Computed values

At the BEEF-vdW level, Br₃Cl₃LiNa₅ (space group P1) (remark: doubtful: it includes the strain energy of another functional's geometry) shows an energy of mixing from Li2ClBr and Na2ClBr in the P-4m2 structure of 4.278 meV/atom.